DFT results

formula  system  theory  remark  most negative segregation energy among the sites, from the most stable site in bulk Cu (negative = attractive) [eV]
Si at the Σ9 (221)[1-10] symmetric tilt grain boundary in fcc Cu  1.3 solute atoms per nm²  DFT (r2SCAN)  this method missed its lab check  -0.22